At the optB88-vdW//r²SCAN+rVV10 level, the reaction Al(iBu)3 → C12H26Al* + H* (by C-H scission; Al(iBu)3 = triisobutylaluminium) on pristine W(110) (1.48 nm² cell) (remark: not checked against measurements) shows a reaction energy from the separated reactants to the adsorbed products, with the surface annealed of -3.40 eV. According to RPBE//rev-vdW-DF2, the reaction Al(N(CH3)2)(CH3)2* → Al(CH3)2* + N(CH3)2* on Mo(111) (remark: this method puts whole depositions too far uphill) has a surface reaction energy ΔE, each adsorbate in its own cell of 0.20 eV. According to rev-vdW-DF2, the bond scission of adsorbed CH₃CH₂CH₃ that gives CH₃CH₂CH₂* and H* on rhodium (211) (remark: not checked against measurements) has a surface reaction energy ΔE, each adsorbate in its own cell of -0.26 eV. At the RPBE//rev-vdW-DF2 level, CH₂NH₂* dissociation into CH₂* and NH₂* on the Al/Co-terminated CoAl(110) surface (remark: not checked against measurements) shows a surface reaction energy ΔE, each adsorbate in its own cell of -0.23 eV. At the r²SCAN+rVV10 level, the reaction Si-CH3 + HF → Si-F + CH4 of one molecule with one Si-CH3 bond in hydrogenated amorphous silicon carbonitride (SiCN:H) with 39% H (modelled as Si36N22C28H54) (at one 1.85 Å bond picked for a low product, with the attacked Si bonded to 2 N and 2 C, and the leaving C to 3 H and 1 Si at angles of 108°, 110° and 114° to the bond) (remark: this method missed its lab check on reaction energies; the glass is a bond-switching model) shows a ΔEr (free gas + empty glass → reacted glass + free gaseous byproduct, < 0 if favorable) of -2.21 eV. According to r²SCAN+rVV10//rev-vdW-DF2, the bond scission of adsorbed BH₂Cl that gives BH₂* and Cl* on ruthenium (0001) (remark: not checked against measurements) has a surface reaction energy ΔE, each adsorbate in its own cell of -0.53 eV. According to HSE06-D3(BJ)//r²SCAN+rVV10, the reaction C5H13O3Si* + H2 → C5H14O3Si + H* at a full inhibitor layer of trimethoxy(propyl)silane (bound by Si(nPr)(OMe)3 + H* → SiC5H13O2* + CH4O; 2.5 per nm²) on amorphous HfO₂ surface bearing 6.7 OH groups per nm² (1.19 nm² cell) (remark: r2SCAN+rVV10 missed its lab check on layers' densities and losses; one patch of a glass that a learned potential made; the reference surface relaxed to a lower form) has a reaction energy to the adsorbed products, relative to the separated reactants of 1.46 eV, a reaction energy from the separated reactants to the separated products of 2.59 eV and a by-product desorption energy of 1.13 eV. According to r²SCAN+rVV10//rev-vdW-DF2, the reaction Ir(hfac)* → Ir(CF3C(O)CC(CF3)O)* + H* on Ir(211) (hfac: hexafluoroacetylacetonate) (remark: this method puts whole depositions too far uphill) has a surface reaction energy ΔE, each adsorbate in its own cell of -0.14 eV. At the HSE06-D3(BJ)//r²SCAN+rVV10 level, the reaction SnH2* → SnH* + H* (decomposition of an adsorbed fragment; the group's H moves to a surface Si atom that is two bonds from its site) bridging the two atoms of one dimer (Si and Si) on Si(001)-(2×1), bare except at the reaction site (2.36 nm² cell) (remark: not checked against measurements; the path was followed in a higher electronic state) shows a ΔE_rxn of -0.57 eV. At the rev-vdW-DF2//r²SCAN+rVV10 level, the etch step *PtF2 + *F → PtF3(g) (the Pt is an adatom, and takes F from the terrace) on F-covered Pt(111) (0.9 F atoms per nm² on the terrace) (1.07 nm² cell) (remark: not checked against measurements; its electronic state is in doubt) shows an E_rxn to the adsorbed product state of -0.38 eV. According to r²SCAN+rVV10, the reaction Ru(tmm)(CO)3 → Ru(tmm)(CO)2* + CO* (Ru(tmm)(CO)3 = tricarbonyl(trimethylenemethane)ruthenium) at a full inhibitor layer of 1-hexyne (bound by BuCCH → C6H9* + ½ H2; 6.1 per nm²), less one molecule per cell, on pristine Cu(111) (1.48 nm² cell) (remark: not checked against measurements; the inhibitors move aside, over an unknown barrier) has a reaction energy to the adsorbed products, relative to the separated reactants of 0.05 eV. According to optB88-vdW//r²SCAN+rVV10, the reaction Mo(cht)(CO)2* + H2 → MoH(CO)2(cht·H)* on amorphous Al2O3 with 7.2 OH per nm², carrying the product of Mo(cht)(CO)3 → Mo(cht)(CO)2* + CO (1.11 nm² cell) (remark: not checked against measurements; one patch of a glass that a learned potential made; the slab has a lower form) has a reaction energy to the adsorbed products, relative to the separated reactants of 0.67 eV. According to RPBE//rev-vdW-DF2, the reaction Ti(cyclo[CCHCHCHCH])* → Ti* + cyclo[CCHCHCHCH]* on Si-terminated C54-TiSi2(111) precovered with 2.2 Ti(Cp) per nm² (1.82 nm² cell) (remark: this method puts whole depositions too far uphill; the program warned about an electronic state) has a surface reaction energy ΔE, each adsorbate in its own cell of 1.60 eV. At the HSE06-D3(BJ)//r²SCAN+rVV10 level, the ligand transfer O* + Hhfac → O-H* + hfac*, which hands hfac to a top Si atom (originally bonded to 4 O) on amorphous SiO2 with 1.4 free OH per nm² (1.45 nm² cell) (remark: not checked against measurements; one patch of a glass that a learned potential made; other bonds change too; the site is in a strained three-membered ring; the surface is metastable, as it has a lower form) shows a reaction energy from the separated reactants to the product of -1.40 eV. According to r²SCAN+rVV10//rev-vdW-DF2, the bond scission of adsorbed CHCHCHCHCHO that gives CHCHCHCHCO* and H* on cobalt (0001) (remark: not checked against measurements) has a surface reaction energy ΔE, each adsorbate in its own cell of 0.05 eV. According to RPBE//rev-vdW-DF2, the dissociation of adsorbed CCHCHCHCC into adsorbed CHCHCHC and C2 on the Si-terminated (112) surface of tetragonal WSi₂ (remark: not checked against measurements) has a surface reaction energy ΔE, each adsorbate in its own cell of 0.83 eV. At the rev-vdW-DF2 level, F transfer from adsorbed Al(N(CH₃)₂)3F to the Al-terminated Al₃Ti(110) surface to leave adsorbed Al(N(CH₃)₂)3 (remark: this method puts whole depositions too far uphill) shows a surface reaction energy ΔE, each adsorbate in its own cell of 0.02 eV. According to r²SCAN+rVV10//rev-vdW-DF2, the reaction Ti(N(CH3)2)2(NH)* → Ti(HN(CH3)2)(N(CH3)2)N* on N/Ti-terminated TiN(100) (remark: this method puts whole depositions too far uphill) has a surface reaction energy ΔE, each adsorbate in its own cell of 1.05 eV. At the r²SCAN+rVV10 level, the reaction N-H* + MoO2Cl2 → N-MoO2Cl* + HCl at a full inhibitor layer of CF3C2H4SH (bound by CF3C2H4SH + NH2* → C3H4SF3* + NH3; 3.4 per nm²) on NH₂/NH-terminated amorphous Si₃N₄ (4.3 NH₂/nm², 4.3 NH/nm²) (1.16 nm² cell) (remark: not checked against measurements; its edge-sharing tetrahedra may be unusually reactive; one patch of a glass that a learned potential made; the slab has a lower form) shows a reaction energy to the adsorbed products, relative to the separated reactants of 0.64 eV. At the optB88-vdW//rev-vdW-DF2 level, NO* dissociation into N* and O* on the Si-terminated (101̄1) surface of hexagonal MoSi₂ (remark: not checked against measurements) shows a surface reaction energy ΔE, each adsorbate in its own cell of -2.45 eV. According to optB88-vdW//rev-vdW-DF2, the reaction CH3C(CH2)OH* → CH3C(CH)OH* + H* on Al/Rh-terminated RhAl(110) (remark: not checked against measurements) has a surface reaction energy ΔE, each adsorbate in its own cell of 0.04 eV.